DFT (r2SCAN) predicts that RbLi2YCl6 (space group #148) (strained +1.8% in shear between [0001] and [1-100]) (remark: without LO-TO splitting) has a highest zone-center phonon of 320 cm⁻¹.